First-principles data

compound, case, functional, Eb for (Si_Hf–Y_Hf)^{×} formed from Si_Hf^{•} + Y_Hf′ (positive = bound) [eV], Eb for (Si_Hf–Y_Hf)′ formed from Si_Hf^{×} + Y_Hf′ (positive = bound) [eV]
m-HfO2, complex of a Si-for-Hf substitution and an Y-for-Hf substitution (Si_Hf–Y_Hf), r²SCAN, 0.72, 0.42